According to transition-state theory on HSE06-D3(BJ)//r2SCAN+rVV10, the reaction CH3* + H* → CH4(g) (recombinative desorption) at two top atoms that surface each other across a trough (Ge-CH3 and Ge-H) on otherwise H-covered Si(110) (1.25 nm² cell) (remark: r2SCAN+rVV10 missed its lab check on barriers; a state with two lone dangling bonds may have a lower, spin-polarized form) has a log10 of the rate constant of crossing the barrier in s⁻¹ (from the start of the path, 400 °C) of -4.9, a log10 of the rate constant of crossing the barrier in s⁻¹ (from the start of the path, 600 °C) of -0.8, a log10 of the rate constant of crossing the barrier in s⁻¹ (from the start of the path, 800 °C) of 1.8 and a log10 of the rate constant of crossing the barrier in s⁻¹ (from the start of the path, 1000 °C) of 3.6.
According to HSE06 on r2SCAN geometries, As-core 30° Shockley partial with As on the Ga site, in GaAs (space group F-43m, no. 216) (Burgers vector 1/6⟨112⟩, line along ⟨110⟩, glide plane (111), core structure: glide set, with its core atoms paired along the line, one defect per 16.0 Å of line) (remark: the same calculation in r2SCAN missed its lab check in Si) has a binding energy to the dislocation (positive if they attract, Fermi level at mid-gap, charge 0 at the core and +1 in the bulk) of 0.85 eV and a binding energy to the dislocation (positive if they attract, charge 0) of 1.03 eV.
At the CCSD(T)-corrected RPA+rSE//r2SCAN+rVV10 level, SiH4 adsorbed on Si(111), with one Cl on each top Si atom (coverage 0.87 per nm², intact) (remark: not checked against measurements) shows an adsorption energy (negative if bound) of -0.14 eV.
At the harmonic transition-state theory on r2SCAN+rVV10//rev-vdW-DF2 level, the reaction CH3C(C)C(C)CH2* + O* → CH2C(C)C(C)CH2* + OH* on the Ru(0001) surface (remark: the same calculation in rev-vdW-DF2 missed its lab check on barriers) shows a log10 of the forward rate constant in s⁻¹ (200 °C, per site at unit coverages) of -4.8, a log10 of the forward rate constant in s⁻¹ (300 °C, per site at unit coverages) of -1.7, a log10 of the forward rate constant in s⁻¹ (400 °C, per site at unit coverages) of 0.4 and a log10 of the backward rate constant in s⁻¹ (300 °C, per site at unit coverages) of 4.1.
According to DD-r2SCAN, P on Si's site next to a vacancy of C in 3C-SiC (space group F-43m) (in its lowest form at each charge) (remark: not checked against measurements) has a relaxation volume (charge 0) of -1.9 Å³, a slope of the formation energy with tensile biaxial strain in the (001) plane (charge 0, minimum over orientations) of -6 meV/%, a slope of the formation energy with tensile biaxial strain in the (001) plane (charge 0, maximum over orientations) of 126 meV/%, a slope of the formation energy with tensile strain under uniaxial stress along [110] (charge 0, minimum over orientations) of -63 meV/% and a slope of the formation energy with tensile strain under uniaxial stress along [110] (charge 0, maximum over orientations) of 197 meV/%.
According to r2SCAN-D4//PBE0-D3(BJ), the gas-phase reaction [Zr(iPr)4]2 → 2 Zr(iPr)4 (remark: not checked against measurements; the dimer is a loose pair) has a dissociation enthalpy at 298 K of 26.4 kJ/mol.
According to r²SCAN, C_i near the SiO2/4H-SiC(11-20) interface (6.4 Å into the 4H-SiC from interface 1, bonded to 1 C + 2 Si at charge +2, bonded to 1 C + 3 Si at charge -2) (remark: one site in one model; the same calculation in HSE06 missed its lab check) has a transition level above valence band of 4H-SiC (+2/+1) of 0.57 eV, a transition level above valence band of 4H-SiC (+1/0) of 1.19 eV, a transition level above valence band of 4H-SiC (0/-1) of 2.10 eV and a transition level above valence band of 4H-SiC (-1/-2) of 2.38 eV.
According to r2SCAN-D4//ωB97X-D3(BJ), the gas-phase dissociative electron attachment e⁻ + TiCl2(OEt) → TiCl(OEt) + Cl⁻ (remark: not checked against measurements) has a thermochemical threshold energy at 0 K of 1.32 eV.
According to r2SCAN+rVV10, Mo(C6H6)2 adsorbed on W (110), bare (in-plane cell area 1.13 nm²) (remark: a structure isn't fully relaxed; crowded by its periodic images; the adsorbed molecule has a nearly broken bond) has a molecular adsorption energy (negative if bound) of -5.24 eV.
According to r²SCAN, Pt2Al3 (space group P-3m1, no. 164) (remark: not checked against measurements) has a share of the projected density of states at the Fermi level (Al s orbitals) of 8 %, a share of the projected density of states at the Fermi level (Al p orbitals) of 55 %, a share of the projected density of states at the Fermi level (Al d orbitals) of 1 %, a share of the projected density of states at the Fermi level (Pt s orbitals) of 4 %, a share of the projected density of states at the Fermi level (Pt p orbitals) of 9 % and a share of the projected density of states at the Fermi level (Pt d orbitals) of 24 %.
According to LC-ωPBE-D3(BJ)/SMD//B3LYP-D4 with no outer waters, the aqueous conversion of [Ti(NO2)(OH)3(H2O)] (distorted octahedral, singlet, ligand bound by 2 O) to [Ti(NO2)(OH)3(H2O)2] (octahedral, singlet, ligand bound by 1 O) (balanced by liquid water; ligand, in any protonation state: nitrite) (remark: not checked against measurements) has a standard Gibbs energy change at 25 °C of 16.9 kJ/mol.
At the HSE06 + Boltzmann transport with a constant mean free path level, Y4PdGa12 (space group Im-3m) (r2SCAN structure) (remark: the same calculation in r2SCAN missed its lab check) shows an apparent carrier density from the size of the mean Hall coefficient at 295 K of 0.853 ×10²² cm⁻³ and a Hall mobility at 295 K per nm of mean free path of 2.73 cm²/(V s).
At the detailed balance with unit sticking on r2SCAN+rVV10//rev-vdW-DF2 level, Al(CH3CH(CH2)CH3)F2 adsorbed on Al-terminated Al3Ti(110) (remark: the same calculation in rev-vdW-DF2 missed its lab check on binding energies) shows a log10 of the desorption rate constant in s⁻¹ (200 °C) of -5.0, a log10 of the desorption rate constant in s⁻¹ (300 °C) of -1.0 and a log10 of the desorption rate constant in s⁻¹ (400 °C) of 1.8.
According to PBE0-D3(BJ)//ωB97X-D3(BJ), the reaction OsOCl2(g) → OsOCl(g) + Cl(g) (remark: not checked against measurements; includes a large, rough spin-orbit shift) has a bond dissociation energy at 0 K of 3.79 eV.
At the optB88-vdW//rev-vdW-DF2 level, the decomposition of adsorbed MoOCl4 to adsorbed MoCl4 and adsorbed O on silicon-terminated tetragonal MoSi2(112) with 12.1 preadsorbed oxygen atoms per square nanometer (slab cell with a surface area of 1.24 nm²) (remark: the same calculation in rev-vdW-DF2 missed its lab check on clean surfaces' barriers; the surface itself rearranges; an adsorbed state may be short-lived; it may split as it lands; the layer has a lower arrangement that the search missed; the barrier may be too high, as the path starts above the reactants' lowest state; may include a further rebuilding of the surface) shows an activation barrier from the adsorbed reactant of 2.72 eV.
At the HSE06 on r2SCAN geometries level, an In atom (bonded to 6 O; 3.73 Å from the defect) at an O vacancy holding one H (charge -1; as H on metal; the missing O was bonded to 2 In and 1 Zn; nearest metals In at 1.6 Å, In at 1.8 Å, Zn at 2.3 Å, In at 3.2 Å and In at 3.3 Å) in amorphous In-Zn oxide (In:Zn = 1:1) (remark: such values missed their lab check, which had only other elements; a learned potential made the glass; the structure isn't a minimum in HSE06; it may ionize in a larger cell; metals trap two of the electrons, and in HSE06 such forms are almost never as stable as charge +1) shows a quadrupole coupling C_Q of ¹¹⁵In of 249 MHz.
At the HSE level, Sn at the Ti position (Sn_Ti) in anatase (TiO2) (remark: the carriers may be the host's own; a charge may not be stable; the host's gap is unsure) shows a transition level above valence band (+2/0) of 0.75 eV and a transition level below conduction band (+2/0) of 2.93 eV.
According to LAK on r2SCAN geometries, an O atom (bonded to 2 Ga and 1 Zn at 1.81 to 2.07 Å) in amorphous In-Ga-Zn-O (In:Ga:Zn = 1:3:2) (defect-free quenched configuration #2) (remark: such values missed their lab check; a learned potential made the glass) has a quadrupole coupling C_Q of ¹⁷O of 4.33 MHz.
At the r2SCAN+rVV10 level, the reaction Hf(NMe2)4 → HfC8H24N4(H)* (in which the surface's O-H bond parts, with what it took from the surface in brackets; Hf(NMe2)4 = tetrakis(dimethylamido)hafnium) at a full inhibitor layer of pivalic acid (bound by tBuCOOH + OH* → C5H9O2* + H2O; 3.3 per nm²) on OH-terminated amorphous HfO2 (6.7 OH nm⁻²) (in-plane cell area 1.19 nm²) (remark: not checked against measurements; a product has no bond to the surface, and might desorb; one patch of a glass that a learned potential made) shows a reaction energy (from the separated reactants to the adsorbed products) of 0.48 eV.
At the ωB97M-V//ωB97X-D3(BJ) level, gas-phase bond cleavage in SiHBrI⁻ yielding SiHBr + I⁻ (remark: not checked against measurements) shows a dissociation energy at 0 K of 1.55 eV.
According to HSE06 on r2SCAN geometries, an O atom (bonded to 1 In, 1 Ga and 1 Zn; 2.21 Å from the defect) at an O vacancy holding one H (charge +1; as H on metal; the missing O was bonded to 2 Ga and 1 Zn; nearest metals Ga at 1.8 Å, Zn at 2.1 Å, Ga at 2.3 Å, Zn at 2.9 Å and In at 3.2 Å) in amorphous In-Ga-Zn-O (In:Ga:Zn = 2:1:2) (remark: such values missed their lab check; a learned potential made the glass) has a quadrupole coupling C_Q of ¹⁷O of 4.81 MHz.
At the r2SCAN+rVV10//rev-vdW-DF2 level, Ir(cod) adsorbed on Al/Ir-terminated IrAl(110) (cod: 1,5-cyclooctadiene) (remark: the same calculation in rev-vdW-DF2 missed its lab check) shows a formation energy (against Ir(s), CH4(g) and H2(g)) of 7.53 eV.
At the HSE06 on r2SCAN+rVV10 geometries level, rutile-type TiO2 with 1 La and 1 V substituted on the Ti sublattice per 8-formula-unit cell (lowest-energy configuration found, zero stress, space group P1) (remark: not checked against measurements; the rutile cell is partly reconstructed) shows a theoretical band gap of 3.7 eV.
At the optB88-vdW//rev-vdW-DF2 level, IrF4 (space group Fdd2, no. 43) (remark: open d shells are described poorly without a U; only collinear orders in a small cell were searched) shows a net magnetic moment per formula unit of 1 μB and a largest atomic moment of 0.65 μB.
According to HSE06-D3(BJ)//r2SCAN+rVV10, the reaction Ga(CH3)3(g) → Ga(CH3)2* + CH3* (dissociative adsorption; Ga(CH3)2 goes to the P atom and CH3 to the In atom) at two bonded surface atoms (bare In and bare P) on clean InP(110) slab (A_cell = 1.47 nm²) (remark: not checked against measurements) has an adsorption energy before reaction (negative if bound) of -1.35 eV and a reaction energy (from the separated reactants to the product) of -1.45 eV.
At the LAK on r2SCAN geometries level, an In atom (bonded to 5 O at 2.09 to 2.16 Å) in amorphous In-Ga-Zn oxide (In:Ga:Zn = 1:1:2) (defect-free, quenched sample 4) (remark: such values missed their lab check, which had only other elements; a learned potential made the glass) shows a quadrupole coupling C_Q of ¹¹⁵In of 292 MHz.
At the B2GP-PLYP-D3(BJ)//ωB97X-D3(BJ) level, the gas-phase dissociative ionization e⁻ + Si(NH2)(NMe2)3 → Si(NMe2)3⁺ + NH2 + 2 e⁻ (remark: not checked against measurements) shows a thermochemical threshold energy at 0 K of 9.48 eV.
At the rev-vdW-DF2 with HSE06 band edges level, substitutional La (La_Ge) in Ge (μ_i = μ_i(pure element) for every species) (remark: an unsure finite-size correction; not converged with the cell's size; not checked against measurements) shows a formation energy with Fermi level in mid gap of 0.36 eV and a most stable charge with Fermi level in mid gap of 1 e.
At the r2SCAN+rVV10 level, 4-atom Ag cluster on α-SiO2(101) (cristobalite) with a surface F density of 4.9 nm⁻² (energetically preferred flat adsorption geometry) shows a shortest Ag-Ag distance within the cluster of 2.57 Å, a shortest distance to a surface F atom of 2.63 Å, a net Bader charge on the cluster of 0.12 e, a net Hirshfeld spin moment on the cluster of 0.0 μB and an adhesion energy against the free cluster frozen in this shape (positive if bound) of 0.75 eV.
At the GGA-PBEsol level, wurtzite GaN in which Mg replaces 4.17% of the cations and O replaces 4.17% of the anions (fully relaxed, single Ga46Mg2N46O2 SQS) (remark: not checked against measurements) shows a static permittivity perpendicular to c (at fixed strain) of 10.06 and a static permittivity along c (at fixed strain) of 11.26.
According to GGA-PBEsol, TiN (space group Fm-3m, no. 225) (shear plane (110), shear direction [1-10], isotropic tension held at 2 GPa, remaining stresses relaxed, with the hydrostatically expanded crystal as the stress and strain reference) (remark: past the first instability in r2SCAN) has a true shear stress (at 14% shear strain) of 28.2 GPa, a true shear stress (at 17.5% shear strain) of 30.4 GPa, a true shear stress (at 21% shear strain) of 30.6 GPa and a true shear stress (at 24.5% shear strain) of 29.8 GPa.
At the r2SCAN-D4//ωB97X-D3(BJ) level, the bimolecular gas-phase addition step SiH4 + MoOCl3 → MoH(SiH3O)Cl3 (remark: not checked against measurements) shows an activation enthalpy at 298 K (from separated reactants, doublet path) of 61.0 kJ/mol.